We ran PBEsol on HSE06 geometries on the complex formed by a Ba dopant on a Hf site and a S dopant on an O site in monoclinic HfO2 (charge +1, spin 1/2, on the O site with 3 Hf at a mean 2.08 Å, about C1 symmetry, nucleus: Ba with 7 O at 2.34 to 3.36 Å and 1 S at 2.84 Å, part of the defect, 2.84 Å from the atom with the most spin) (remark: this charge is never the stable one; the sign means little, as η is near 1) and found that its quadrupole coupling constant eQV_zz/h of ¹³⁷Ba is -133 MHz.